Computed values

Q: What does PBEsol on HSE06 geometries give for O_i in cassiterite (SnO2) (charge +1, spin 1/2, about C1 symmetry, nucleus: O with 1 O at 1.31 Å and 2 Sn at 2.09 to 2.34 Å, part of the defect and with the most spin, mean of 2 alike) (remark: the sign means little, as η is near 1)?
A: The eQV_zz/h at the ¹⁷O nucleus is -13.2 MHz.

Q: What does rev-vdW-DF2 give for the Mo(111) surface reaction CpH_ads → Cp_ads + H_ads (remark: not checked against measurements)?
A: The ΔE_rxn (species adsorbed separately) is -0.65 eV.

Q: What does HSE06-D3//r2SCAN+rVV10 give for Pt(MeCp)Me3 adsorbed on β-Si3N4(0001) with 6.0 OH and 6.0 NH per nm² (coverage 0.67 per nm², intact) (remark: not checked against measurements; the surface is metastable, as it has a lower form)?
A: The adsorbate binding energy Eb (more negative = stronger binding) is -0.72 eV.

Q: What does r2SCAN ΔSCF on r2SCAN+rVV10 geometries give for a C atom (bonded to 3 H and N; one of 3 alike) of intact adsorbed NMe3 on bare Ru(0001) surface (θ = 0.99 nm⁻²) (remark: its lab check passed, but had no case like this)?
A: The C 1s BE (vs. EF, one-point calibration to experiment) is 285.54 eV.

Q: What does scalar-relativistic ωB97M-V give for the isolated neutral Kr–Os diatomic system (lowest state found, referenced to the free atoms) (remark: not checked against measurements)?
A: The interatomic potential at 0.8 Å is 577.2 eV, the interatomic potential at 0.9 Å is 358.6 eV and the interatomic potential at 1 Å is 226.6 eV.

Task: estimate the LAK on r2SCAN geometries result for a Zn atom (neighbours O at 1.93, 1.94 and 2.12 Å; nearest metal In at 2.98 Å; 1.89 Å from the defect) at an O vacancy (charge +1; the missing O was bonded to 2 In, 1 Ga and 1 Zn; nearest metals Ga at 1.8 Å, Zn at 1.9 Å, In at 2.7 Å, In at 2.8 Å and Zn at 3.3 Å) in amorphous oxide with a metal composition of In:Ga:Zn = 2:1:2 (remark: not checked against measurements; a learned potential made the glass; the isotropic part lacks core polarization; this form is never the stable one in HSE06).
Answer: ⁶⁷Zn isotropic hyperfine parameter A_iso 215 MHz, ⁶⁷Zn hyperfine coupling Axx (smallest-magnitude principal value) 206 MHz, ⁶⁷Zn hyperfine principal value (intermediate in magnitude) 207 MHz and principal value of A(⁶⁷Zn) with the largest magnitude 232 MHz

Task: estimate the r2SCAN+rVV10 result for an F atom (bonded to C; one of 6 alike) of gaseous hexafluoroethane (C2F6) (isolated, in vacuum).
Answer: fluorine–carbon bond length 1.33 Å

Task: estimate the ωB97M-V//r2SCAN+rVV10 result for the reaction Ca* + AlCl3(g) → [1 Al in Ca's place, with 1 Cl adsorbed]* + CaCl2(g) at a top Ca atom (originally bonded to 5 O) on pristine CaO(100) surface (1.37 nm^2 surface supercell) (remark: not checked against measurements).
Answer: calculated reaction energy of the conversion reaction -1.15 eV